Computed values

HSE06-D3(BJ)//r2SCAN+rVV10 predicts that the etch step (*Si)(*SiF)SiF2 + HF(g) → (*SiF)SiF3 + *SiH (HF breaking the Si-Si back bond; once the site has reacted with 1 F2) on slab of Si(110) whose top-layer atoms are each capped with one F (1.25 nm² cell) (remark: its k-points omit Γ, so the gap may be too wide) has a calculated gap between the highest occupied and lowest unoccupied levels of the thin slab before reaction, including surface states of 2.45 eV, a highest occupied orbital energy of the initial slab on the absolute vacuum scale of -7.44 eV, a vacuum-referenced lowest unoccupied eigenvalue of the slab prior to the step of -4.99 eV and a calculated band gap of the thin slab with adsorbed products, including surface states of 2.47 eV. HSE06-D3(BJ)//r2SCAN+rVV10 gives the etch step (*O)2SiF2 + HF(g) + HF(g) → (*O)SiF3 + *OH + HF(g) (HF breaking the Si-O back bond, with a second HF as the proton's relay; once the site has reacted with 1 HF) on amorphous SiO2 with 1.4 × 10¹⁴ free OH groups/cm² (at the Si that starts bonded to F at 1.58, F at 1.58, O at 1.59 and O at 1.60 Å, whose 1.60 Å bond breaks, 1.45 nm² cell) (remark: one patch of a glass that a learned potential made; one site of one small amorphous model; the surface is metastable, as it has a lower form) a calculated gap between the highest occupied and lowest unoccupied levels of the thin slab before reaction, including surface states of 7.01 eV, a highest occupied orbital energy of the initial slab on the absolute vacuum scale of -9.08 eV, a vacuum-referenced lowest unoccupied eigenvalue of the slab prior to the step of -2.07 eV, a calculated thin-slab energy gap at the reaction saddle point, taking surface states into account of 6.97 eV, a calculated HOMO–LUMO gap of the thin slab after the step (including surface states, any gaseous product removed) of 7.09 eV and an E_HOMO of the reacted slab (E_vac = 0, any gas product removed) of -9.08 eV.